Calculated properties

When a surface Ru atom (bonded to 6 Al and 4 Ru, and to C of the adsorbate; 0.1 Å above the adsorbate-free surface's top heavy atom; one of 2 alike) beside intact adsorbed CH3 on bare RuAl (110) substrate (coverage 1.00 per nm²) is calculated with RPBE ΔSCF on r2SCAN+rVV10 geometries (remark: its lab check passed, but had no case like this; its calibration, in a metal, may not carry over), the core-level Ru 3d5/2 binding energy (from the Fermi level, calibrated to one measured line) is 278.79 eV.
We ran optB88-vdW//r2SCAN+rVV10 on tricarbonyl(trimethylenemethane)ruthenium adsorbed on a full inhibitor layer of butyltrihydroxysilane (bound by Si(nBu)(OH)3 + NH2* → SiC4H11O3* + NH3; 3.4 per nm²) on amorphous Si3N4 with 4.3 NH2 and 4.3 NH per 100 Å² of surface (1.16 nm² cell) (remark: not checked against measurements; one patch of a glass that a learned potential made; the slab has a lower form) and found that its molecular adsorption energy (negative if bound) is -0.72 eV.
When the Mg–Tl pair (neutral atoms, isolated) (lowest electronic state found, relative to the separate atoms) is calculated with scalar-relativistic ωB97M-V (remark: not checked against measurements), the interaction energy (0.6 Å apart) is 815.1 eV, the interaction energy (0.7 Å apart) is 487.6 eV and the interaction energy (0.8 Å apart) is 307.4 eV.
When B on Si's site next to Mg on Si's site in alpha-quartz SiO2 (P3221) (charge -2, spin 1/2, about C1 symmetry, nucleus: Si with 4 O at 1.59 to 1.62 Å, 3.48 Å from the atom with the most spin) is calculated with r2SCAN on HSE06 geometries, the net spin on the atom (in its Voronoi cell) is 0.001 electrons.
We ran CCSD(T)//ωB97X-D3(BJ) on RuHF2 → RuF2 + H (gas phase) (remark: not checked against measurements) and found that its bond dissociation energy at 0 K is 2.31 eV.
We ran ωB97X-D3(BJ) on gaseous InMe2(iPr)⁺ (doublet, cation of: isopropyldimethylindium) and found that its shortest In-C distance (center to ligand) is 2.093 Å, its longest In-C distance (center to ligand) is 2.520 Å, its smallest C-In-C angle is 98 degrees and its largest C-In-C angle is 162 degrees.
We ran r2SCAN ΔSCF on HSE06 geometries on a Si atom (bonded to 3 Si at 2.34 to 2.35 Å and 1 Ge at 2.41 Å; 2.4 Å from the defect's centre; 6.0 Å into the Si0.75Ge0.25 from the Si0.75Ge0.25/SiO2 interface at the channel's lower face) at interstitial H (charge -1; 7.5 Å into the Si0.75Ge0.25 from the Si0.75Ge0.25/SiO2 interface at the channel's lower face) in a stack of HfO2/SiO2 on strained Si0.75Ge0.25(001) with the in-plane lattice constant of Si (remark: atoms' shifts narrowly missed their lab check; one small model of the interface; the alloy is an ordered stand-in; the frozen core made Si's shifts 12% too large in test molecules) and found that its core-level Si 2p binding-energy shift (relative to the mean line inside the Si0.75Ge0.25 without the defect) is -0.28 eV.
We ran r2SCAN-D4/SMD//B3LYP-D4 on the aqueous-phase hydrolysis of the Y-O linkage by water in the Y(OH)2(H2O)-OY(OH)2(H2O) cluster representing Y2O3 (3 further explicit waters, in pure water, hydrolysis) (remark: this method missed its lab check; the change with temperature is unreliable; rough, as its top isn't a saddle; the metal has fewer neighbors than in many solids, so may react far more easily than its film; the metal may hold too few waters; ωB97M-V's barriers on metals are below measured ones; forms with a further bridge, which can be much lower, were left out) and found that its log10 of the Eyring rate per bond in s⁻¹ (80 °C, in pure water) is 7.9 and its log10 of the Eyring rate per bond in s⁻¹ (160 °C, in pure water) is 8.9.
We ran HSE06 on r2SCAN geometries on an O atom (bonded to 2 In and 1 Ga; 3.03 Å from the defect) at interstitial H (charge +1; as a hydroxyl; nearest metals Ga at 2.3 Å, In at 2.6 Å, Ga at 2.6 Å, Zn at 2.7 Å and Ga at 2.9 Å) in amorphous InGaZnO4 (remark: such values missed their lab check; a learned potential made the glass) and found that its quadrupole coupling C_Q of ¹⁷O is 4.26 MHz.
When the decomposition of surface-bound CH3CHCH to surface-bound CH3CCH and hydrogen adatom on Ru(10-11) is calculated with rev-vdW-DF2 (remark: this method missed its lab check), the activation barrier from the adsorbed reactant is 0.19 eV.
We ran r²SCAN on (111) cleavage through a layer of substitutional N on Si sites in Si (Fd-3m, cubic) (1.95 N per nm² or 1 per 4 primitive cells of the plane, neutral cell, cut between atomic planes 2.36 Å apart) and found that its traction (at a rigid opening of 2.2 Å) is 2.51 GPa.
We ran r²SCAN on a Si dangling bond (backed by three Si) with added Cl near the interface of nitrided SiO2 on Si(001) (1.4 Å into the Si from interface 1) (remark: one site in one model; shallow levels aren't counted; a lower structure may be missing) and found that its stable charge across the gap of Si is 0.00 e.
When the Σ11 (110)/(-7 -7 12)[1-10] asymmetric tilt grain boundary in bcc Mo is calculated with PBEsol + Landauer transport (remark: the same calculation in r2SCAN missed its lab check), the specific resistance is 1.00 fΩ m², the mean electron reflection probability (incident from the (110) grain) is 54.1 %, the mean electron reflection probability (incident from the (-7 -7 12) grain) is 55.8 % and the Landauer conductance per area is 0.5491 ×10¹⁵ S/m².
We ran HSE06 on r2SCAN+rVV10 geometries on Sr4Ti3O10 in the Ruddlesden-Popper structure ((001) film at -0.5% biaxial strain, space group Cmce) (remark: not checked against measurements) and found that its computed band gap is 3.45 eV.
We ran ωB97M-V//ωB97X-D3(BJ) on gaseous AlCl(NC4H8) (name: chloro(pyrrolidino)aluminium) (remark: not checked against measurements) and found that its adiabatic electron affinity is 1.87 eV.
We ran HSE06//r2SCAN+rVV10 on the removal of one surface atom as SiF4(g) on (0001) face of 4H-SiC, each outermost silicon atom capped by one OH, after exchanging 12.2 OH per square nanometer for fluorine (0.98 nm² cell) (remark: not checked against measurements; a rebuilt layer, which a real surface needn't reach; an upper bound; on the hexagonally stacked one of this polytype's two terraces; the starting surface has a lower form) and found that its removal energy (at the easiest site found, with any ligands taken from the surface) is 8.75 eV.
We ran r²SCAN on an In atom (with a share of the trapped electrons; neighbours O at 2.11, 2.19, 2.21 and 2.26 Å; nearest metal In at 2.83 Å; 3.32 Å from the defect) at interstitial H (charge -1; as a hydroxyl; nearest metals Ga at 2.4 Å, Zn at 2.6 Å, Zn at 2.8 Å, In at 2.9 Å and Ga at 3.0 Å) in amorphous indium gallium zinc oxide with an atomic ratio of In:Ga:Zn = 4:2:3 (remark: not checked against measurements; a learned potential made the glass; metals trap two of the electrons, and in HSE06 such forms are almost never as stable as charge +1; without the cell's charged background, about 0.2 eV higher per unit of positive charge; with the core hole its sign may differ) and found that its initial-state In 1s binding-energy shift (relative to its element's mean in the defect-free film) is 0.15 eV and its initial-state In 1s binding-energy shift (relative to the same atom without the defect) is 0.31 eV.
When the gas-phase dissociative ionization e⁻ + Ni(CO)3(PMe3) → Ni(CO)3⁺ + PMe3 + 2 e⁻ is calculated with B2GP-PLYP-D3(BJ)//ωB97X-D3(BJ) (remark: not checked against measurements; the double hybrid and the other functionals disagree), the thermochemical threshold energy at 0 K is 11.60 eV.
When polar orthorhombic (Pca21) ZrO2 with Lu on 12.5% of the cation sites and compensating vacancies on 3.12% of the O sites (stress-free, one quasi-random Zr28Lu4O62 cell, single domain, axis 1 the long one and 3 along the polarization as counted from fluorite) is calculated with GGA-PBEsol (remark: not checked against measurements), the elastic constant C11 is 328 GPa, the elastic constant C22 is 370 GPa, the elastic constant C33 is 361 GPa, the elastic constant C23 is 130 GPa, the elastic constant C13 is 106 GPa and the elastic constant C12 is 140 GPa.
When the reaction HfCp(NMe2)3 → Hf(C5H5)(NMe2)2* + NMe2* (HfCp(NMe2)3 = (cyclopentadienyl)tris(dimethylamido)hafnium) at a full inhibitor layer of hexafluoroacetylacetone (enol) (bound by Hhfac → C5HO2F6* + ½ H2; 2.7 per nm²), less one molecule per cell, on clean copper (111) surface (1.48 nm² cell) is calculated with rev-vdW-DF2//r2SCAN+rVV10 (remark: not checked against measurements; an unconfirmed saddle; the inhibitors move aside, over an unknown barrier), the transition-state energy (relative to the separated reactants) is 0.63 eV, the activation barrier (from the adsorbed state) is 1.54 eV and the shift of the transition-state energy by the inhibitor (inhibited less uninhibited surface, each at its best site) is 0.82 eV.
When gaseous SnClBr (name: bromochlorotin) is calculated with ωB97M-V//ωB97X-D3(BJ), the change in the cation's energy on relaxing from the neutral's geometry is -0.23 eV and the change in the anion's energy on relaxing from the neutral's geometry is -0.22 eV.
When CH3NC(CH3)NC/Rh(111) is calculated with r2SCAN+rVV10//rev-vdW-DF2 (remark: the same calculation in rev-vdW-DF2 missed its lab check; the slab's lower magnetic state isn't used), the formation energy (against CH4(g), NH3(g) and H2(g)) is 4.37 eV.
We ran r2SCAN+rVV10 on a shorted parallel-plate capacitor made of (0001)-oriented WZ AlN and (111)-oriented, vanadium-terminated VN electrodes (8 cation planes thick, rock-salt VN strained to fit the film, abrupt single-domain model, planes counted from the interface that the polarization points away from) (remark: not checked against measurements; the electrode is strained by up to 5.6%; an electrode reconstructed) and found that its density of states at the Fermi level in cation plane 1 is 0.014 per eV per cation, its density of states at the Fermi level in cation plane 2 is 0.0010 per eV per cation, its density of states at the Fermi level in cation plane 3 is 0.00011 per eV per cation, its density of states at the Fermi level in cation plane 4 is 1.3e-05 per eV per cation, its density of states at the Fermi level in cation plane 5 is 4.6e-05 per eV per cation and its density of states at the Fermi level in cation plane 6 is 0.00034 per eV per cation.
We ran r2SCAN + T-matrix and Boltzmann transport on the Zn_C defect in cubic diamond (C) (charge -2, no free-carrier scattering, 1e20 defects/cm³, 300 K, relaxation-time approximation) (remark: this method missed its lab check on dopants that give free carriers) and found that its phonon frequency (below which 50% of the heat is carried) is 5.9 THz and its phonon mean free path (below which 50% of the heat is carried) is 380 nm.
We ran DFT-LDA on lanthanum-doped tetragonal HfO2 (space group P42/nmc) with La on 6.25% of its cation sites and compensating vacancies on 1.56% of its O sites (clamped to the polar phase's (111) plane at 0% biaxial strain, in its own lowest orientation, one quasi-random Hf30La2O63 cell) (remark: not checked against measurements; the tetragonal cell is distorted, and is tetragonal only on average) and found that its mean optical permittivity is 5.14.
When a recoiling O atom in HfO2 (monoclinic baddeleyite structure, axes a < b < c, β = 99°, bonded to 4 Hf, 192-atom cell at 0 K, kicked about 3° off [010], 48° from pointing at a bonded neighbour, on a line that passes 0.4 Å from the O atom 2.7 Å ahead) is calculated with r2SCAN molecular dynamics (remark: may be off, as a trajectory didn't conserve energy well), the greatest kinetic energy of any other atom (after a recoil of 24.8 eV) is 5.4 eV.
We ran r²SCAN on Na occupying an interstitial site at an APB on the (110) plane of InP (F-43m, cubic) (after sliding sideways from the ideal structure, charge +1) (remark: not checked against measurements; the reference site may not be converged) and found that its segregation energy (on the lowest site in the fault, negative if bound) is 0.143 eV and its segregation energy (on the lowest site near the fault, negative if bound) is 0.068 eV.
We ran r2SCAN+rVV10 on fluorine-terminated wurtzite ZnO(0001) with 5.6 F/nm² in bridging sites, after HF adsorption at 3.7 molecules/nm² (1.08 nm² cell) (remark: a rebuilt layer, which a real surface needn't reach; the polar slab has an unscreened field) and found that its mean Bader charge (added H bonded to 1 O) is 0.58 e and its mean H-O bond length (added H bonded to 1 O) is 0.962 Å.
When the Ne–Lu pair (neutral atoms, isolated) (lowest electronic state found, relative to the separate atoms) is calculated with scalar-relativistic r2SCAN (remark: not checked against measurements), the interaction energy (0.6 Å apart) is 563.0 eV, the interaction energy (0.7 Å apart) is 317.3 eV, the interaction energy (0.8 Å apart) is 187.0 eV, the interaction energy (0.9 Å apart) is 116.3 eV, the interaction energy (1 Å apart) is 74.70 eV and the interaction energy (1.1 Å apart) is 48.85 eV.
When surface-bound NH on the mixed Co/Si-terminated (100) plane of CoSi (1.17 nm² cell) is calculated with rev-vdW-DF2, the work function (0.9 per nm²) is 4.52 eV, the mean Bader charge per adsorbate (0.9 per nm²) is -1.36 e, the work function (3.4 per nm²) is 3.87 eV, the mean Bader charge per adsorbate (3.4 per nm²) is -1.31 e, the work function (5.1 per nm²) is 3.50 eV and the mean Bader charge per adsorbate (5.1 per nm²) is -1.29 e.
We ran r²SCAN on the halfway point of the 1/2[1-11](110) slip path in a random bcc Mo0.5Ti0.5 alloy (without segregation) (remark: this method probably overstates the magnetism; rough) and found that its expansion normal to the fault is 0.16 Å.
When Ca and Ti co-doped wurtzite Al0.67Sc0.33N (4.17% and 4.17% of cation sites, respectively) (stress-free, one quasi-random Al28Sc16Ti2Ca2N48 cell) is calculated with GGA-PBEsol, the static permittivity perpendicular to c (at fixed strain) is 10.53 and the static permittivity along c (at fixed strain) is 14.86.